Simulation summary

We ran r2SCAN, with independent particles on Mo4Al3Ge5 in #6 and found that its thin-film extinction coefficient (k) at λ = 365 nm is 2.27 and its 365 nm refractive index (RI) of the film is 3.88.